First-principles data

HSE06 run on tetragonal silver phosphide (Ag₈P) [I4/mmm], (100)-oriented surface, 8.6 Å film (remark: doubtful: it includes the strain energy of another functional's geometry) finished: surface energy = 0.78 J/m2
PBEsol run on tetragonal Cr-Ni compound CrNi₂(001) surface [I4/mmm], 10.7 Å film finished: surface energy = 2.58 J/m2
PBEsol run on monoclinic Sc₆CN₂(100) surface [C2/m], 6.9 Å film finished: surface energy = 1.32 J/m2
TM run on rhombohedral B₂PSb(11-20) surface [R3m], 8.6 Å film (remark: doubtful: it includes the strain energy of another functional's geometry) finished: surface energy = 1.21 J/m2
HSE06 run on tetragonal Ru-Ir-Ni-Al compound Ru₃Ir₂NiAl₂(110) surface [P4/mmm], 9.6 Å film (remark: doubtful: it includes the strain energy of another functional's geometry) finished: surface energy = 2.82 J/m2
PBEsol run on orthorhombic tantalum gallium carbide (Ta₄Ga₂C) [Pbam], (100)-oriented surface, 10.8 Å film finished: surface energy = 2.71 J/m2
HSE06 run on Sc6ReO12 [R-3], (10-11) surface, 11.7 Å film finished: surface energy = 1.34 J/m2
r²SCAN run on RbHoS2 [R-3m], (11-20) surface, 4.0 Å film (remark: not the ground state) finished: surface energy = 0.51 J/m2
r2SCAN+rVV10+SOC run on orthorhombic AgSbSe(010) surface [Pnma], 6.4 Å film (remark: doubtful: it includes the strain energy of another functional's geometry) finished: surface energy = 0.35 J/m2
PBEsol run on orthorhombic potassium palladium sulfide (K₂PdS₂) [Cmc2₁], (010)-oriented surface, 11.5 Å film finished: surface energy = 0.53 J/m2
N12 run on cubic calcium zirconium hexafluoride(001) surface [Fm-3m], 8.5 Å film (remark: doubtful: it includes the strain energy of another functional's geometry) finished: surface energy = 0.26 J/m2
r²SCAN run on rhombohedral Mg₂Zn₃Se₄Te(11-20) surface [R3m], 8.2 Å film finished: surface energy = 0.35 J/m2
PBEsol run on tetragonal Mg-Zr-Rh compound MgZr₂Rh(110) surface [P4mm], 9.1 Å film finished: surface energy = 1.69 J/m2
SCAN+rVV10 run on orthorhombic lead tin selenide (Pb₂SnSe₃) [Cmmm], (010)-oriented surface, 9.1 Å film (remark: doubtful: it includes the strain energy of another functional's geometry) finished: surface energy = 0.37 J/m2
HSE06 run on KTl2Br3 [Immm], (010) surface, 6.5 Å film finished: surface energy = 0.07 J/m2
r²SCAN run on MgZn2S3 [Cmc21], (100) surface, 11.6 Å film finished: surface energy = 0.49 J/m2
r2SCAN+rVV10 run on tetragonal titanium molybdenum nitride (TiMoN) [I4₁md], (110)-oriented surface, 7.4 Å film (remark: doubtful: it includes the strain energy of another functional's geometry) finished: surface energy = 3.19 J/m2
r2SCAN+rVV10 run on monoclinic strontium vanadium oxide (SrV₃O₈) [C2/m], (100)-oriented surface, 8.6 Å film (remark: doubtful: it includes the strain energy of another functional's geometry) finished: surface energy = 1.25 J/m2
r²SCAN run on monoclinic Pb₆S₂SeTe₃(010) surface [C2/m], 6.6 Å film finished: surface energy = 0.54 J/m2
HISS run on Ir5Rh4 [I4/mmm], (100) surface, 12.1 Å film (remark: doubtful: it includes the strain energy of another functional's geometry) finished: surface energy = 2.97 J/m2
r2SCAN+D3(BJ)-ATM run on Cu2SnSSe2 [Cmc21], (110) surface, 5.9 Å film finished: surface energy = 0.48 J/m2
r²SCAN run on monoclinic In-Ga-Sn compound In₃Ga₂Sn₂(100) surface [C2/m], 5.1 Å film finished: surface energy = 0.37 J/m2
PBEsol run on SrCu2Sn [P63/mmc], (10-10) surface, 7.6 Å film finished: surface energy = 1.09 J/m2
LDA run on monoclinic lead tin mercury sulfide (Pb₂Sn₂HgS₅) [Cm], (010)-oriented surface, 6.2 Å film (remark: doubtful: it includes the strain energy of another functional's geometry) finished: surface energy = 0.57 J/m2